r²SCAN gives Fe₅Pt₆Zn (No. 12) a resistivity times mean free path along worst axis of 17.5 ×10⁻¹⁶ Ω m² and a spin polarisation of current of 75 %.
r2SCAN+rVV10 gives C2H7NO3S (P21/c) a bulk over shear modulus of 2.27, a longitudinal sound speed of 4.49 km/s, a transverse sound speed of 2.36 km/s, a mean sound speed of 2.64 km/s, a Debye temperature of 391 K and a minimum lattice thermal conductivity of 1.3 W/(m K).
r²SCAN predicts that BaGa₁₂Ge₄ (No. 204) has an interband ε2 (0.5 eV) of 126, an interband ε2 (0.75 eV) of 100, an interband ε2 (1 eV) of 73, an interband ε2 (1.25 eV) of 57, an interband ε2 (1.5 eV) of 44 and an interband ε2 (2 eV) of 27.
r²SCAN predicts that TiIrAl (P63/mmc) has an absorption of a small sphere in water (400 to 700 nm) of 16 μm²/μm³ and an absorption of a small sphere in water (700 to 1350 nm) of 4.0 μm²/μm³.
r²SCAN gives LaAg4Sn (F-43m) (remark: elastically unstable) an elastic constant (C11) of 77.3 GPa, an elastic constant (C12) of 80.6 GPa and an elastic constant (C44) of 20.8 GPa.
r²SCAN gives Ir₂Sb₂ScTa (No. 31) a nearest neighbours (Ta–Ir) of 2.54 Å, a nearest neighbours (Ir–Sb) of 2.65 Å and a nearest neighbours (Sc–Ir) of 2.74 Å.
r2SCAN+rVV10 gives AsSbSeSn (No. 160) a density of 4.62 g/cm³.
r²SCAN gives IrNi₈Y₃ (No. 166) a formation energy of -0.4 eV per atom.
r2SCAN+rVV10 predicts that HfSSe (No. 12) has a field gradient Vzz (Se) of 0.71 ×10²¹ V/m², a field gradient's asymmetry (Se) of 0.50, a field gradient Vzz (S) of -0.95 ×10²¹ V/m², a field gradient's asymmetry (S) of 0.40, a quadrupole coupling size (S) of 1.60 MHz and a highest NQR line (S) of 0.821 MHz.
r2SCAN + spin-orbit coupling gives BiLiO₈W₂ (No. 13) a valence spin splitting of 0.00 meV, a valence spin splitting coefficient α of 0.00 eV Å, a conduction spin splitting of 0.00 meV and a conduction spin splitting coefficient α of 0.00 eV Å.
r²SCAN predicts that Ca₂IrRh₃Sb₄ (No. 115) has a nearest neighbours (Rh–Sb) of 2.57 Å, a nearest neighbours (Ir–Sb) of 2.64 Å and a nearest neighbours (Ca–Sb) of 3.36 Å.
r2SCAN shifted to the HSE06 gap gives K3Sr2TcO6 (C2/m) a refractive index at 589 nm (along b) of 0.37, a refractive index at 589 nm (at 19° from a) of 1.81 and a refractive index at 589 nm (at 38° from c) of 1.98.
r²SCAN gives Na3Er2TmO6 (C2/m) (remark: 4f levels left out) an energy above hull of 5 meV/atom and a density of 6.95 g/cm³.
r²SCAN gives NbTa₄Zr (No. 164) (remark: metallic, and in good metals electrons carry most of the heat) a bulk over shear modulus of 3.45, a longitudinal sound speed of 4.23 km/s, a transverse sound speed of 1.93 km/s, a mean sound speed of 2.18 km/s, a Debye temperature of 244 K and a minimum lattice thermal conductivity of 0.64 W/(m K).
r2SCAN+U predicts that Ba5SrLa2Fe4O15 (Cc) has an other spins edge below the valence band top of 0.04 eV and an other spins edge above the conduction band bottom of 0.12 eV.
r²SCAN gives Al₉GaZn₂ (No. 123) a states at the Fermi level of 0.32 per eV per atom.
r2SCAN+rVV10 gives RbLi2AsSe4 (I-42m) a hole mass (in the ab plane) of 2.0 m_e and a hole mass (along c) of 1.9 m_e.
r²SCAN gives CrMnRuSb (No. 216) an absorption of a small sphere in water (400 to 700 nm) of 9.3 μm²/μm³ and an absorption of a small sphere in water (700 to 1350 nm) of 3.8 μm²/μm³.
r²SCAN predicts that Ag₄Ti₃ (No. 139) has a bulk modulus of 125 GPa.
r²SCAN predicts that V5MnRu4 (P4/mmm) has a site moments (Mn) of -2.54 μB.
r2SCAN+rVV10 gives Na3La2PaSe6 (C2/m) a mean Bader basin volume (Na) of 9.7 Å³, a mean Bader basin volume (La) of 22.4 Å³, a mean Bader basin volume (Pa) of 22.4 Å³ and a mean Bader basin volume (Se) of 38.5 Å³.
r2SCAN+U+rVV10 gives Br₈Fe₂Tl (No. 12) a formation energy of -0.6 eV per atom.
r²SCAN predicts that CaIn₆Mg₅ (No. 71) has a plasma frequency of 6.92 eV, a rms Fermi velocity of 10.6 ×10⁵ m/s, a resistivity times mean free path of 11.5 ×10⁻¹⁶ Ω m², a lowest plasma frequency of 6.62 eV, a highest plasma frequency of 7.16 eV and a resistivity times mean free path along best axis of 10.9 ×10⁻¹⁶ Ω m².
r2SCAN+U shifted to the HSE06 gap predicts that AlLi₂Mn₃O₈ (No. 12) has a refractive index at 589 nm (at 15° from a) of 2.16, a refractive index at 589 nm (at 48° from c) of 2.26 and a refractive index at 589 nm (along b) of 2.33.
r2SCAN+rVV10 predicts that PdIrSe6 (P-1) has a magnetic moment of 0.0 μB per atom.
r²SCAN gives Hf2CoAl3 (P63/mmc) a resistivity times mean free path along worst axis of 30.1 ×10⁻¹⁶ Ω m² and a spin polarisation of current of 30 %.
r²SCAN predicts that Ir₂La₃O (No. 15) has a colour CIELAB (L*) of 71, a colour CIELAB (a*) of 2, a colour CIELAB (b*) of -3 and a colour CIELAB (C*) of 3.
r²SCAN gives As₄Cu₂SiSn (No. 82) an interband ε2 (0.5 eV) of 26, an interband ε2 (0.75 eV) of 30, an interband ε2 (1 eV) of 20, an interband ε2 (1.25 eV) of 12, an interband ε2 (1.5 eV) of 7.7 and an interband ε2 (2 eV) of 6.5.
r²SCAN predicts that Ce₂N₄Pu (No. 55) has a magnetisation of 0.44 T.
r²SCAN predicts that K3PaO4 (P2/c) has an electron effective mass of 11.00 electron masses.
r2SCAN+rVV10 gives Rb2GaBS4 (Fddd) a nearest neighbours (B–S) of 1.97 Å, a nearest neighbours (Ga–S) of 2.26 Å and a nearest neighbours (Rb–S) of 3.38 Å.
r²SCAN gives La₂N₄SnSr (No. 63) an electrons per atom (filled shells, La 5d) of 1.5, a band centre from the valence band top (filled shells, La 5d) of -2.07 eV, an electrons per atom (filled shells, La 4f) of 0.2, a band centre from the valence band top (filled shells, La 4f) of -1.24 eV, an electrons per atom (filled shells, Sn 5s) of 1.0 and a band centre from the valence band top (filled shells, Sn 5s) of -8.34 eV.